With HSE06, we obtain for the S2Sn (110) surface in I-42d (10.1 Å film) an electron affinity of 4.60 eV. As measured, S2Sn (P-3m1) has an electron affinity of 4.16 eV (single crystal, 300 K, slight surface contamination, possible band bending, XPS and IPES).